Computed values

the reaction Ir(MeCp)(chd)* + H* → Ir(chd)* + MeCpH* on Ir(100), MeCpH: 1-methylcyclopentadiene, chd: 1,3-cyclohexadiene by RPBE//rev-vdW-DF2 (remark: an adsorbate's ring lies on the surface, and has nearly left its metal; the saddle is only one stage's, and another may be higher; the barrier may be far too high, as the path may not begin at the reactant's lowest pose; DFT didn't follow the whole path) => activation energy relative to the separately adsorbed reactants 1.00 eV